{"formula": "ordered SnSe0.625S0.375", "sg": "P1, triclinic", "xc": "HSE06", "remark": "doubtful: it includes the strain energy of another functional's geometry", "formation energy referenced to the Cmc21 phases of SnS and SnSe [meV/atom]": 5.022}